DFT results

Calculations on Pt₂Te₃ (Immm, orthorhombic) (treated as non-magnetic) with optB86b-vdW yield a formation energy of -0.1 eV per atom.
Calculations on NiAuIn₂ (P-3m1, trigonal) with r2SCAN meta-GGA yield a formation energy of -0.2 eV per atom.
With DFT (PBE), we obtain for MgAl2S4 (I-4) a formation energy of -1.2 eV per atom.
Calculations on TiIrAl (Pnma, orthorhombic) with DFT (PBE) yield a formation energy of -0.8 eV per atom.
Calculations on Ta2VGe6 (C222) with r2SCAN meta-GGA yield a formation energy of -0.2 eV per atom.
With r²SCAN0, we obtain for K3AcBr6 (C2/m) a formation energy of -2.2 eV per atom.
Calculations on LaCrOSe₂ (Pnma, orthorhombic) with DFT (PBE) yield a formation energy of -1.8 eV per atom.
Calculations on LiCo3O4 (Pmn21) with r2SCAN meta-GGA yield a formation energy of -1.4 eV per atom.
With r2SCAN meta-GGA, we obtain for CaO₂ (P2₁2₁2₁, orthorhombic) a formation energy of -2.2 eV per atom. Experimentally, CaO2 (I4/mmm) has a formation enthalpy of -157.5 kcal/mol, or -2.277 eV/atom.
With r²SCAN+rVV10, we obtain for LiBiTe₂ (P6₃mc, hexagonal) a formation energy of -0.6 eV per atom.
With r2SCAN meta-GGA, we obtain for EuIr₂Si₂ (P4/nmm, tetragonal) a formation energy of -1.0 eV per atom.
Calculations on AuBr (Cmme, orthorhombic) with r²SCAN+D4 yield a formation energy of -0.1 eV per atom. Experimentally, AuBr (phase not stated) has a formation enthalpy of -3.34 kcal/mol (298.15 K).